Computed values

rev-vdW-DF2 predicts that an atomically thin sheet of WSe$_{2}$ (two layers, parallel, Se over W) has an ionization energy of 5.26 eV.

optB88-vdW predicts that an atomically thin sheet of MoSTe (remark: doubtful) has an ionization energy of 4.55 eV.

BLYP predicts that an atomically thin sheet of InS (two layers, parallel, S over S) has an ionization energy of 5.98 eV.

r2SCAN+D3(BJ) predicts that an atomically thin sheet of ordered AlSe$_{0.5}$S$_{0.5}$ (two layers, turned 180°, Se over S) has an ionization energy of 6.08 eV.

HSEsol gives an atomically thin sheet of MoSSe (two layers, parallel, S over a hollow) (remark: doubtful) an ionization energy of 4.88 eV.

hybrid DFT (HSE06) gives an atomically thin sheet of InSbSe$_{2}$Te (two layers, parallel, Te over a deeper Se) (remark: doubtful: the step to a band edge, which was taken from another method's bands, may not hold here) an ionization energy of 5.91 eV.

DFT (LDA) predicts that a sheet of ZrS2 (two layers, parallel, S over Zr) has an ionization energy of 6.51 eV.

DFT (LDA) gives an atomically thin sheet of ordered In$_{0.5}$Ga$_{0.5}$S (two layers, parallel, S over Ga) (remark: doubtful) an ionization energy of 5.78 eV.

hybrid DFT (HSE06) gives a sheet of WS2 (two layers, parallel, S over S) an ionization energy of 5.94 eV.

r2SCAN+rVV10 predicts that an atomically thin sheet of SnS$_{2}$ has an ionization energy of 7.08 eV.

PBE+D3(BJ) gives an atomically thin sheet of ordered In$_{0.5}$Ga$_{0.5}$Te (remark: doubtful) an ionization energy of 5.27 eV.

PBE+D3(BJ) gives an atomically thin sheet of BiSbSe$_{2}$Te (two layers, turned 180°, Se over Sb) an ionization energy of 5.28 eV.

PBEsol+D3(BJ) predicts that a sheet of Al2TeSe (two layers, parallel, Se over Al) (remark: doubtful) has an ionization energy of 5.16 eV.

hybrid DFT (HSE06) predicts that a sheet of WSeTe (two layers, turned 180°, Te over a hollow) (remark: doubtful) has an ionization energy of 5.65 eV.

PBE+D3(BJ) gives an atomically thin sheet of WSSe (two layers, turned 180°, Se over a hollow) (remark: doubtful) an ionization energy of 5.69 eV.

WC predicts that a sheet of PtSe2 (two layers, turned 180°, Se over a deeper Se) (remark: doubtful) has an ionization energy of 4.92 eV.

PBE+D3(BJ) predicts that an atomically thin sheet of SnSSe (two layers, parallel, Se over Se) (remark: doubtful) has an ionization energy of 6.36 eV.

rev-vdW-DF2 predicts that an atomically thin sheet of WTe$_{2}$ (two layers, parallel, Te over W) (remark: doubtful) has an ionization energy of 4.95 eV.

DFT (LDA) predicts that an atomically thin sheet of BiSbTe$_{3}$ (two layers, turned 180°, Te over a deeper Te) has an ionization energy of 5.07 eV.

DFT (LDA) predicts that an atomically thin sheet of PbHgTe$_{2}$ (two layers, parallel, Te over Hg) has an ionization energy of 5.40 eV.

HSEsol gives a sheet of PtSSe (two layers, turned 180°, Se over Se) (remark: doubtful) an ionization energy of 6.43 eV.

PBE+D3(BJ) gives an atomically thin sheet of MgCl$_{2}$ (two layers, turned 180°, Cl over Cl) an ionization energy of 8.23 eV.

PBEsol+D3(BJ) predicts that an atomically thin sheet of LaLuGeI$_{2}$ (two layers, turned 180°, I over Ge) (remark: doubtful: the smearing may have much effect on the result) has an ionization energy of 4.43 eV.

r2SCAN+D3(BJ) gives an atomically thin sheet of PbI$_{2}$ (two layers, turned 180°, I over a deeper I) an ionization energy of 6.59 eV.

DFT (LDA) gives an atomically thin sheet of MoSe$_{2}$ (two layers, parallel, Se over Se) an ionization energy of 5.38 eV.

rVV10 gives an atomically thin sheet of PbSe (two layers, parallel, Pb over Se) (remark: doubtful) an ionization energy of 6.33 eV.

rev-vdW-DF2 predicts that an atomically thin sheet of Si$_{3}$H (two layers, parallel, H over a hollow) has an ionization energy of 4.83 eV.

r2SCAN+D3(BJ) predicts that an atomically thin sheet of Bi$_{2}$Te$_{3}$ (two layers, turned 180°, Te over Bi) (remark: doubtful) has an ionization energy of 5.16 eV.

PBE+D3 gives an atomically thin sheet of SnSe$_{2}$ (two layers, parallel, Se over Sn) an ionization energy of 5.76 eV.

MS2 predicts that an atomically thin sheet of NiClBr (two layers, turned 180°, Cl over Br) (remark: doubtful) has an ionization energy of 6.08 eV.

rev-vdW-DF2 gives an atomically thin sheet of VTe$_{2}$ (two layers, parallel, Te over Te) an ionization energy of 5.25 eV.

DFT (LDA) predicts that a sheet of CdCl2 (two layers, parallel, Cl over Cd) has an ionization energy of 7.99 eV.